DFT results

Task: estimate the r²SCAN result for a Ga4Ge3O12(401) slab in C2/m.
Answer: γ_surf 1.27 J/m2

Task: estimate the r²SCAN result for a Li2CaNb4O8(001) slab in P2/m.
Answer: γ_surf 1.10 J/m2